At the vdW-DF-C09 level, tetragonal Cd4Bi2O in I4/mmm (in the Ca4Bi2O lattice) shows a D(E) averaged from about 0.2 eV below to about 0.2 eV above E_F of 0.416 states/eV per atom.
According to SG4, SnTe3 in P4/nmm has a ΔH_f of -0.13 eV atom⁻¹.